Computed values

Task: estimate the r²SCAN + Kubo-Greenwood on PBEsol geometries result for randomly distributed C interstitials in CoSi in P2₁3, #198 (12.0 per 100 lattice sites, begun with parallel moments, atoms at rest, averaged over directions, two spin channels in parallel) (remark: not checked against measurements; spin mixing could raise it; unreliable and perhaps mostly an artifact, as the method gives even the perfect crystal a sizable resistivity; the host has few or slow carriers, so it may be off severalfold; the interstitials may not be on their most stable site; another site could change it twofold or more; the lattice partly rebuilt itself on relaxing; a cell changed shape, which a film might not allow; not fully relaxed; this functional tends to overestimate metals' moments).
Answer: electrical resistivity in the T → 0 limit 377 uOhm cm and residual resistivity per unit defect concentration 31 μΩ cm per % of sites

Q: What does LDA + Kubo-Greenwood on PBEsol geometries give for a-Ru₃₀W₄₅C₂₅ (melt-quenched, atoms at rest) (remark: the same calculation in r2SCAN missed its lab check on glasses; a learned potential made the glass)?
A: The resistivity at 0 K is 149 uOhm cm.

Task: estimate the PBEsol + Kubo-Greenwood result for randomly placed C atoms on Ni sites in Ni2Al3 in P-3m1 (6.0 per 100 lattice sites, or 15% of the Ni sites, atoms at rest, averaged over directions) (remark: many defects may have changed form on relaxing; a cell changed shape, which a film might not allow).
Answer: electrical resistivity in the T → 0 limit 115 uOhm cm and residual resistivity per unit defect concentration 19 μΩ cm per % of sites

Task: estimate the PBEsol + Kubo-Greenwood result for atomic site-swapping disorder in YSi in Cmcm, #63 (long-range order parameter 0.75, where 1 is ordered and 0 random, atoms at rest, averaged over directions) (remark: not checked against measurements; the lattice partly rebuilt itself on relaxing; a cell changed shape, which a film might not allow).
Answer: electrical resistivity in the T → 0 limit 218 uOhm cm

Q: What does LDA + Kubo-Greenwood on PBEsol geometries give for vacancies created by randomly removing Si atoms in Ni₂Si in Pnma, #62 (12.0 per 100 lattice sites, or 36% of the Si sites, begun with parallel moments, atoms at rest, averaged over directions, two spin channels in parallel) (remark: spin mixing could raise it; the lattice partly rebuilt itself on relaxing; not fully relaxed)?
A: The electrical resistivity in the T → 0 limit is 101 uOhm cm and the residual resistivity per unit defect concentration is 8.4 μΩ cm per % of sites.

Q: What does r²SCAN + Kubo-Greenwood on PBEsol geometries give for rhenium atoms randomly occupying aluminum lattice sites in Al in Fm3̄m, #225 (12.0 per 100 lattice sites, atoms at rest, averaged over directions)?
A: The electrical resistivity in the T → 0 limit is 93.9 uOhm cm and the residual resistivity per unit defect concentration is 7.8 μΩ cm per % of sites.

Task: estimate the r²SCAN + Kubo-Greenwood on PBEsol geometries result for randomly placed Ag atoms on Ti sites in TiSi2 in Fddd (2.9 per 100 lattice sites, or 9% of the Ti sites, atoms at rest, averaged over directions).
Answer: electrical resistivity in the T → 0 limit 118 uOhm cm and residual resistivity per unit defect concentration 41 μΩ cm per % of sites

Q: What does LDA + Kubo-Greenwood on PBEsol geometries give for randomly placed Pt atoms on Ru sites in RuAl in Pm-3m (2.8 per 100 lattice sites, or 6% of the Ru sites, atoms at rest, averaged over directions)?
A: The electrical resistivity in the T → 0 limit is 4.1 uOhm cm and the residual resistivity per unit defect concentration is 1.4 μΩ cm per % of sites.

Task: estimate the LDA + Kubo-Greenwood on PBEsol geometries result for niobium atoms randomly occupying tungsten lattice sites in W in Im3̄m, #229 (6.0 per 100 lattice sites, atoms at rest, averaged over directions) (remark: the extrapolation to zero broadening is over 20% unsure; spin-orbit coupling, which is left out, would probably raise it).
Answer: electrical resistivity in the T → 0 limit 1.5 uOhm cm and residual resistivity per unit defect concentration 0.25 μΩ cm per % of sites

Task: estimate the r²SCAN + Kubo-Greenwood on PBEsol geometries result for tin atoms randomly occupying iridium lattice sites in Ir in Fm3̄m, #225 (5.8 per 100 lattice sites, atoms at rest, averaged over directions).
Answer: electrical resistivity in the T → 0 limit 26.5 uOhm cm and residual resistivity per unit defect concentration 4.6 μΩ cm per % of sites

Task: estimate the LDA + Kubo-Greenwood on PBEsol geometries result for randomly placed Zr atoms on Al sites in NiAl in Pm-3m (2.8 per 100 lattice sites, or 6% of the Al sites, atoms at rest, averaged over directions).
Answer: electrical resistivity in the T → 0 limit 25.7 uOhm cm and residual resistivity per unit defect concentration 9.1 μΩ cm per % of sites

Task: estimate the LDA + Kubo-Greenwood on PBEsol geometries result for silicon atoms randomly occupying aluminum lattice sites in IrAl in Pm3̄m, #221 (2.8 per 100 lattice sites, or 6% of the Al sites, atoms at rest, averaged over directions) (remark: the extrapolation to zero broadening is over 20% unsure; unreliable and perhaps mostly an artifact, as the method gives even the perfect crystal a sizable resistivity).
Answer: electrical resistivity in the T → 0 limit 4.8 uOhm cm and residual resistivity per unit defect concentration 1.7 μΩ cm per % of sites

Q: What does LDA + Kubo-Greenwood on PBEsol geometries give for a-Ru₃₆Al₂₄C₄₀ (melt-quenched, atoms at rest) (remark: the same calculation in r2SCAN missed its lab check on glasses; the true value may be far higher, owing to localization; some light atoms bonded to each other; not fully relaxed; a learned potential made the glass)?
A: The resistivity at 0 K is 367 uOhm cm.